{"formula": "Au1 Cs2 Sb1", "sg": "Cmcm", "xc": "HSE06", "remark": "doubtful", "conduction-band effective mass [m_0]": 0.56}
{"formula": "Cl6 In2 Zr1", "sg": "R3̄", "xc": "LDA", "remark": "doubtful: the result may have an error that comes from the set-up or the analysis", "conduction-band effective mass [m_0]": 1.64}
{"formula": "N1 O1 Sb1", "sg": "I2₁2₁2₁", "case": "uniaxially strained by -3% along [001]", "xc": "HSE06", "conduction-band effective mass [m_0]": 0.45}
{"formula": "Cs2 Te3", "sg": "Cmc2₁", "case": "uniaxially strained by +2% along [100]", "xc": "AM05", "conduction-band effective mass [m_0]": 0.45}
{"formula": "Au1 Mg1 Rb1 Te2", "sg": "I4̄m2", "xc": "r2SCAN", "conduction-band effective mass [m_0]": 0.16}
{"formula": "Ga1 Lu2 N6 Sc3", "sg": "Pm", "xc": "r2SCAN", "conduction-band effective mass [m_0]": 0.25}
{"formula": "Ca1 H1 Mg1 P1", "sg": "R3̄m", "case": "biaxially strained by -1% in the (0001) plane", "xc": "HLE17", "conduction-band effective mass [m_0]": 0.60}
{"formula": "gallium monosulfide (GaS)", "sg": "R3̄m", "xc": "r2SCAN+D3(BJ)", "conduction-band effective mass [m_0]": 0.51}
{"formula": "Ba1 Ca2 O1 P2 Sr1", "sg": "I4mm", "xc": "PBEsol+D3", "conduction-band effective mass [m_0]": 0.19}
{"formula": "Sc3Ga2Al3P8", "sg": "Cmm2", "case": "-0.8% biaxial strain in the (001) plane", "xc": "TPSS", "conduction-band effective mass [m_0]": 0.36}
{"formula": "C6H9N3O2", "sg": "P21", "xc": "rVV10", "conduction-band effective mass [m_0]": 3.94}
{"formula": "orthorhombic lanthanum lutetium oxide", "case": "biaxially strained by -2.4% in the (100) plane", "xc": "PBEsol", "remark": "doubtful", "conduction-band effective mass [m_0]": 1.78}